Relaxed structures from a DFT study of atomic H adsorbed on Al/Co-terminated CoAl(110) precovered with 4.4 AlCl per nm²

They can include metastable forms and reference structures, such as a clean host or a free molecule. Learned potentials proposed many of the starting structures, and made any amorphous part.

A slab (Al36Cl4Co32H), relaxed in rev-vdW-DF2 with the first 32 atoms held:
73
Lattice="9.8332 0 0 -3.2777 9.2708 0 0 0 22.5" pbc="T T F"
Al 0 0 6
Co 2.458 0 6
Al 4.917 0 6
Co 7.375 0 6
Co -0.819 2.318 6
Al 1.639 2.318 6
Co 4.097 2.318 6
Al 6.555 2.318 6
Al -1.639 4.635 6
Co 0.819 4.635 6
Al 3.278 4.635 6
Co 5.736 4.635 6
Co -2.458 6.953 6
Al 0 6.953 6
Co 2.458 6.953 6
Al 4.917 6.953 6
Co 0.819 1.159 8.007
Al 3.278 1.159 8.007
Co 5.736 1.159 8.007
Al 8.194 1.159 8.007
Al 0 3.477 8.007
Co 2.458 3.477 8.007
Al 4.917 3.477 8.007
Co 7.375 3.477 8.007
Co -0.819 5.794 8.007
Al 1.639 5.794 8.007
Co 4.097 5.794 8.007
Al 6.555 5.794 8.007
Al -1.639 8.112 8.007
Co 0.819 8.112 8.007
Al 3.278 8.112 8.007
Co 5.736 8.112 8.007
Al 4.908 0.014 10.008
Al 9.816 0 10.016
Co -0.815 2.32 9.999
Al 1.66 2.321 10.021
Co 4.098 2.322 10.01
Al 6.547 2.313 10.01
Al -1.623 4.638 10.016
Co 0.815 4.639 10.014
Al 3.287 4.625 9.993
Co 5.734 4.641 10.005
Al -0.003 6.944 10.014
Co 2.461 6.949 10.001
Al 4.907 6.962 10.029
Co 7.368 6.952 10.02
Co -0.825 9.268 9.998
Co 4.104 9.26 10.02
Co 5.697 1.167 11.95
Co 0.805 1.133 11.955
Co 2.538 3.51 11.976
Co 7.402 3.506 11.954
Al 1.663 5.787 12.025
Co 4.092 5.782 12.019
Al 6.555 5.792 12.009
Al -1.641 8.115 12.003
Co 0.796 8.098 11.958
Al 8.133 1.225 12.074
Al 0.077 3.415 12.079
Al 4.989 3.466 12.144
Co -0.798 5.776 12.139
Al 3.193 8.145 12.075
Co 5.701 8.129 12.142
Al 3.248 1.137 12.191
H 3.302 4.69 12.985
Al 0.113 0.206 13.916
Al 8.1 4.451 13.916
Al 4.831 6.883 13.934
Al 0.129 7.116 13.915
Cl 0.228 0.363 16.002
Cl 7.947 4.242 15.995
Cl 4.57 6.564 15.986
Cl 0.304 7.298 15.994

A slab (Al36Cl4Co32H), relaxed in rev-vdW-DF2 with the first 32 atoms held:
73
Lattice="9.8332 0 0 -3.2777 9.2708 0 0 0 22.5" pbc="T T F"
Al 0 0 6
Co 2.458 0 6
Al 4.917 0 6
Co 7.375 0 6
Co -0.819 2.318 6
Al 1.639 2.318 6
Co 4.097 2.318 6
Al 6.555 2.318 6
Al -1.639 4.635 6
Co 0.819 4.635 6
Al 3.278 4.635 6
Co 5.736 4.635 6
Co -2.458 6.953 6
Al 0 6.953 6
Co 2.458 6.953 6
Al 4.917 6.953 6
Co 0.819 1.159 8.007
Al 3.278 1.159 8.007
Co 5.736 1.159 8.007
Al 8.194 1.159 8.007
Al 0 3.477 8.007
Co 2.458 3.477 8.007
Al 4.917 3.477 8.007
Co 7.375 3.477 8.007
Co -0.819 5.794 8.007
Al 1.639 5.794 8.007
Co 4.097 5.794 8.007
Al 6.555 5.794 8.007
Al -1.639 8.112 8.007
Co 0.819 8.112 8.007
Al 3.278 8.112 8.007
Co 5.736 8.112 8.007
Al -0.001 0.02 10.012
Co 7.377 0.001 9.997
Co -0.817 2.316 10.018
Al 1.619 2.312 10.012
Co 4.091 2.308 9.995
Al 6.546 2.334 10.014
Co 0.819 4.633 9.997
Al 3.287 4.627 10.014
Co 5.721 4.646 10.021
Al 8.176 4.638 10.014
Al 4.928 6.947 10.014
Co -2.451 6.962 9.995
Al 0.017 6.952 10.017
Co 2.452 6.957 10.016
Co -0.817 9.269 10.019
Al 1.646 9.255 10.017
Co 2.43 3.424 11.943
Co 5.777 8.156 11.943
Co 5.721 1.128 11.958
Al 3.281 1.153 12.008
Co 7.335 3.504 11.955
Co -0.795 5.819 11.958
Co 4.145 5.761 11.967
Al -1.632 8.111 12.008
Co 0.79 1.179 12.137
Al 8.114 1.197 12.08
Al -0.063 3.539 12.08
Al 1.724 5.729 12.073
Co 0.854 8.087 12.123
Al 3.367 8.054 12.073
Al 4.889 3.433 12.186
Al 6.587 5.835 12.186
H 3.482 6.231 13.266
Al 5.055 0.137 13.911
Al 1.732 2.491 13.914
Al -0.083 6.777 13.911
Al 6.423 9.125 13.914
Cl 5.227 0.331 15.989
Cl 1.886 2.719 15.99
Cl -0.208 6.55 15.989
Cl 6.259 8.903 15.99

A slab (Al36Cl4Co32H), relaxed in rev-vdW-DF2 with the first 32 atoms held:
73
Lattice="9.8332 0 0 -3.2777 9.2708 0 0 0 22.5" pbc="T T F"
Al 0 0 6
Co 2.458 0 6
Al 4.917 0 6
Co 7.375 0 6
Co -0.819 2.318 6
Al 1.639 2.318 6
Co 4.097 2.318 6
Al 6.555 2.318 6
Al -1.639 4.635 6
Co 0.819 4.635 6
Al 3.278 4.635 6
Co 5.736 4.635 6
Co -2.458 6.953 6
Al 0 6.953 6
Co 2.458 6.953 6
Al 4.917 6.953 6
Co 0.819 1.159 8.007
Al 3.278 1.159 8.007
Co 5.736 1.159 8.007
Al 8.194 1.159 8.007
Al 0 3.477 8.007
Co 2.458 3.477 8.007
Al 4.917 3.477 8.007
Co 7.375 3.477 8.007
Co -0.819 5.794 8.007
Al 1.639 5.794 8.007
Co 4.097 5.794 8.007
Al 6.555 5.794 8.007
Al -1.639 8.112 8.007
Co 0.819 8.112 8.007
Al 3.278 8.112 8.007
Co 5.736 8.112 8.007
Al 0.008 0.008 10.024
Al 4.915 0.001 10.001
Co 7.374 0.009 10.001
Al 1.65 2.31 9.983
Co 4.108 2.313 10.001
Al 6.566 2.331 10.016
Co 9.001 2.328 10.017
Al -1.635 4.633 10.047
Co 0.805 4.644 10.017
Al 3.273 4.626 10.024
Co 5.749 4.628 10.015
Co -2.446 6.944 10.015
Al -0.009 6.939 10.015
Co 2.45 6.951 10.001
Al 4.906 6.96 10
Co -0.812 9.262 10.001
Co 5.759 1.209 11.94
Co 0.78 8.074 11.94
Co 0.89 1.226 11.957
Co 2.419 3.388 11.957
Al 0.016 3.465 12.039
Co 4.119 5.843 11.97
Al 6.559 5.792 12.014
Co 5.698 8.075 11.969
Al 3.352 1.106 12.143
Al 8.269 1.097 12.09
Al 4.841 3.529 12.084
Al 1.722 5.744 12.089
Al -1.713 8.166 12.084
Al 3.198 8.168 12.083
Co 7.371 3.448 12.152
Co -0.793 5.807 12.152
H 1.833 2.18 12.996
Al 6.395 2.099 13.928
Al 4.906 6.962 13.876
Al 0.155 7.176 13.928
Al -1.611 4.616 13.991
Cl 6.103 1.716 15.967
Cl 5.029 6.884 15.969
Cl 0.434 7.575 15.966
Cl -1.451 4.504 16.079

A slab (Al36Cl4Co32H), relaxed in rev-vdW-DF2 with the first 32 atoms held:
73
Lattice="9.8332 0 0 -3.2777 9.2708 0 0 0 22.5" pbc="T T F"
Al 0 0 6
Co 2.458 0 6
Al 4.917 0 6
Co 7.375 0 6
Co -0.819 2.318 6
Al 1.639 2.318 6
Co 4.097 2.318 6
Al 6.555 2.318 6
Al -1.639 4.635 6
Co 0.819 4.635 6
Al 3.278 4.635 6
Co 5.736 4.635 6
Co -2.458 6.953 6
Al 0 6.953 6
Co 2.458 6.953 6
Al 4.917 6.953 6
Co 0.819 1.159 8.007
Al 3.278 1.159 8.007
Co 5.736 1.159 8.007
Al 8.194 1.159 8.007
Al 0 3.477 8.007
Co 2.458 3.477 8.007
Al 4.917 3.477 8.007
Co 7.375 3.477 8.007
Co -0.819 5.794 8.007
Al 1.639 5.794 8.007
Co 4.097 5.794 8.007
Al 6.555 5.794 8.007
Al -1.639 8.112 8.007
Co 0.819 8.112 8.007
Al 3.278 8.112 8.007
Co 5.736 8.112 8.007
Al 4.904 0.007 10.014
Co 7.367 0.006 10.029
Al 9.817 0 10.024
Co -0.815 2.317 9.997
Al 1.655 2.314 10.007
Co 4.099 2.317 10.004
Al 6.544 2.328 10.014
Al -1.618 4.639 10.012
Co 0.813 4.64 10.015
Al 3.287 4.622 10.007
Co 5.744 4.642 9.996
Al 0.003 6.932 10.012
Co 2.46 6.949 9.997
Co -2.459 6.954 10.017
Al 4.911 6.968 10.024
Co -0.823 9.261 9.996
Co 2.506 3.443 11.935
Co 7.416 3.518 11.945
Co 0.794 8.06 11.945
Co 0.827 1.13 11.963
Co 5.719 1.172 11.974
Co 4.127 5.797 11.963
Al 6.563 5.792 12.01
Al -1.634 8.106 12.01
Al 8.145 1.222 12.077
Al 0.074 3.408 12.077
Al 1.728 5.747 12.077
Co -0.782 5.768 12.136
Al 3.201 8.138 12.077
Co 5.713 8.129 12.145
Al 3.283 1.123 12.177
Al 4.952 3.483 12.177
H 5.109 1.605 13.31
Al 0.103 0.179 13.921
Al 8.113 4.457 13.914
Al 4.783 6.795 13.921
Al 0.141 7.09 13.915
Cl 0.246 0.389 16
Cl 7.977 4.213 15.99
Cl 4.636 6.587 16
Cl 0.322 7.302 15.99
